| compound | case | theory | remark | harmonic vibrational wavenumber ν̃ [cm⁻¹] |
|---|---|---|---|---|
| (101) surface of α-cristobalite SiO2 with 4.9 Q³ silanols/nm² | band of the antisymmetric C-H stretch of CH3 bonded to C (one mode per cell) at the reacting site after the step Hf-O-H* + ZnEt2 → Hf-O-ZnEt* + C2H6 (earlier: HfCl4 binds at O-H and loses Cl as HCl, then H2O replaces the grafted group's Cl with OH, releasing HCl (three times)), A_cell = 1.6 nm² | DFT (PBEsol) | such values missed their lab check in r2SCAN+rVV10; another conformer than in r2SCAN+rVV10; the product may have lower forms | 3028 |